DFT results

alpha-quartz O2Si, nearest-neighbor P_Si–Zr_Si pair, q = +1 by r²SCAN => net Bader charge of one oxygen atom located 0.6 Å from the centre of the defect -1.46 e, net Bader charge of one oxygen atom located 2.3 Å from the centre of the defect -1.58 e, O QTAIM charge (single atom, 2.6 Å from the defect centre, lower-valued of 2 site types there) -1.57 e, Bader charge on a single O atom at 2.6 Å from the defect centre, the higher of 2 distinct values there -1.42 e, O QTAIM charge (single atom, 2.9 Å from the defect centre, lower-valued of 2 site types there) -1.58 e, Bader charge on a single O atom at 2.9 Å from the defect centre, the higher of 2 distinct values there -1.42 e
α-Al2O3 in No. 167, nearest-neighbor C_O–H_i pair, charge -1, atom: O with 4 Al at 1.80 to 2.08 Å, 2.6 Å from the defect by r²SCAN => ground-state partial charge on oxygen from Bader analysis -1.68 e, Bader charge difference Δq of O (defective minus pristine crystal) -0.01 e
clean m-HfO2(001), surface O atom (bonded to 3 Hf; 1.7 Å below the surface's top heavy atom; one of 4 alike) by r²SCAN on r²SCAN+rVV10 geometries (remark: the surface is metastable, as it has a lower form) => Bader effective charge of oxygen in the ground state -1.27 e, atoms-in-molecules (AIM) charge on O with the core vacancy present and its charge counted -0.77 e